Calculated properties

PBE+D3(BJ) gives a freestanding sheet of portlandite (CaH2O2) (2-layer stack) an ionization potential (IP) of 4.82 eV. PBE gives the (11-20) surface of AlB3N4 in P3m1 (6.8 Å film) an ionization potential (IP) of 5.37 eV. rSCAN predicts that a freestanding sheet of beta-MgCl2 (3-layer stack) has an ionization potential (IP) of 8.51 eV. PBE predicts that rhombohedral AuAgI2(11-20) in R3m (t_film = 9.1 Å) (remark: doubtful: the cells may differ in a second way, such as a distortion that only some of them made, so their differences needn't come from the stated change) has an ionization potential (IP) of 5.66 eV. PBEsol predicts that tetragonal WO3(1 0 0) in P4/ncc (t_film = 5.3 Å) has an ionization potential (IP) of 8.41 eV. PBEsol predicts that tetragonal ordered Sc0.6In0.2Al0.2N(1 1 0) in I4mm (t_film = 8.9 Å) has an ionization potential (IP) of 3.88 eV. WC gives orthorhombic Ti2N2O(0 1 0) in Cmc21 (t_film = 9.0 Å) an ionization potential (IP) of 4.49 eV. PBE+D3(BJ) gives trigonal Al3PAsSb(11-20) in P3m1 (t_film = 8.2 Å) an ionization potential (IP) of 5.11 eV.